amorphous InGaZnO4 of low density (4.75 g/cm³), O atom (bonded to 2 Ga and 1 Zn; to 1 In, 2 Ga and 1 Zn without the defect; 2.33 Å from the defect) at interstitial H (charge -1; as a hydroxyl; nearest metals Zn at 2.6 Å, Zn at 2.6 Å, In at 2.7 Å, Ga at 2.8 Å and Ga at 3.1 Å) by HSE06 on r2SCAN geometries (remark: such values missed their lab check; a learned potential made the glass; metals trap two of the electrons, and in HSE06 such forms are almost never as stable as charge +1; the sign means little, as η is near 1) -> NQCC C_Q for ¹⁷O -4.37 MHz
vacuum-separated Hf₀.₅Zr₀.₅O₂ (011) slab containing 8 cation planes and constructed from the non-centrosymmetric orthorhombic structure (space group Pca2_1), polar axis ∥ c, alternating Hf/Zr planes, 1 × (O → 2 Cl) per face per 37 Å², +/− faces from as-cut P by r2SCAN+rVV10 (remark: not checked against measurements; the film left that phase as it relaxed, and what it became depends on the search; the k-mesh can miss a band edge) -> ionization energy I at the face with positive polarization charge 8.22 eV, IP on the negative side of the polarization 8.30 eV, electron affinity of the positive polar surface 4.27 eV, electron affinity of the negative polar surface 4.35 eV, computed energy gap (counting any surface states) 4.0 eV
RuCl(CO)₂ adsorbed on the Ru(0001) surface by RPBE//rev-vdW-DF2 (remark: the same calculation in rev-vdW-DF2 missed its lab check) -> formation energy referenced to solid Ru and gas-phase CH₄, H₂O, HCl and H₂ 2.77 eV
Ag_5 on low-temperature (α) cristobalite SiO₂(101), 4.9 F·nm⁻², before reaction with the surface by rev-vdW-DF2 (remark: the same calculation in r2SCAN+rVV10 missed its lab check; the program warned about an electronic state) -> energy of the heaped or upright form less the flat-lying form 0.05 eV
hydrolysis of the Si-Si bond in SiH₂(OH)-SiH₃ (a cluster model of silicon) in aqueous solution, 3 additional explicit water molecules, pure water, direct pathway without an adduct by ωB97M-V/C-PCM//B3LYP-D4 (remark: this method missed its lab check) -> complexation free energy at 25 °C (reactant complex minus separated reactants) 15.8 kJ mol⁻¹, G_TS1 − ΣG(isolated reactants) at 25 °C (forming Si–O and breaking Si–Si with H transfer) 110.2 kJ mol⁻¹, ΔG(separated reactants → intermediate) at 25 °C, with the bond cleaved and a new substituent on the central atom 89.2 kJ mol⁻¹, Gibbs free energy of the product complex relative to the separated reactants at 25 °C -93.5 kJ mol⁻¹
fcc Cu, diffusion of copper-site gold via copper vacancies, path: the lowest for long-range travel by r2SCAN (remark: a rival form or path lies close; the same calculation in PBEsol missed its lab check) -> lowest principal value of the elastic dipole difference, saddle point minus orientation-averaged ground state (positive = expansive) -3.0 eV, intermediate principal component of the activation elastic dipole, saddle point minus orientation-averaged ground state (positive if it expands the crystal) 0.8 eV, maximum eigenvalue of the elastic dipole difference P_saddle − ⟨Pgs⟩, with ⟨ ⟩ the average over orientations (positive = expansive) 5.4 eV
the Si adatom on Rh-terminated Pnma Rh2Si(100), ideal cut, lowest-energy termination by r2SCAN + transition-state theory with r2SCAN vibrations (remark: this method missed its lab check on pure metals' adatoms) -> log10 of the defect diffusion coefficient along [010] in cm²/s at 300 °C -11.1, log10 of the surface mass-transport diffusivity δD (cm³/s) at 100 °C along [010], stoichiometric crystal -43.2, log10 of the surface mass-transport diffusivity δD (cm³/s) at 300 °C along [010], stoichiometric crystal -31.1, log10 of the surface mass-transport diffusivity δD (cm³/s) at 400 °C along [010], stoichiometric crystal -27.8
gaseous c-C5HF7⁺, doublet, cation of: 1,3,3,4,4,5,5-heptafluorocyclopentene by ωB97X-D3(BJ) -> zero point energy (ZPE) 1.665 eV
monoclinic HfO₂ in P2₁/c, B_Hf, C1 geometry, q = -1 by r2SCAN -> average distance between the defect B atom and 3 neighboring O atoms 1.381 Å, total spin magnetic moment 0 μB
bare W(110), reaction MoOF4 → MoOF3* + F*, 1.13 nm² cell by r2SCAN+rVV10 (remark: this method missed its lab check on barriers; a lower path may exist; other bonds change too; the adsorbed molecule has a nearly broken bond) -> barrier height measured from the adsorbed state 0.05 eV
amorphous Ga₂O₃, Ga atom (bonded to 5 O; 3.86 Å from the defect) at an O vacancy (charge 0; the missing O was bonded to 3 Ga; nearest metals Ga at 1.5 Å, Ga at 1.7 Å, Ga at 2.0 Å, Ga at 2.8 Å and Ga at 3.1 Å) by HSE06 on r2SCAN geometries (remark: such values missed their lab check; a learned potential made the glass; the sign means little, as η is near 1) -> ⁷¹Ga quadrupole coupling constant (C_Q) -14.4 MHz
(2×1)-reconstructed Si(100) with OH/H-capped dimers (one of each per dimer), every OH on the same side of the row, etch step (*Si)2(*SiH)Si(OH) + HBr(g) → (*Si)2(*SiH)SiBr + H2O(g) (HBr replacing OH), surface unit cell of 1.18 nm² by RPBE//r2SCAN+rVV10 (remark: not checked against measurements) -> adsorption energy E_ads prior to reaction, with negative values for exothermic adsorption -0.08 eV, reaction energy from the separated reactants to the separated products -0.24 eV, E(adsorbed products) − E(separated reactants) -0.23 eV, E_des(product) -0.02 eV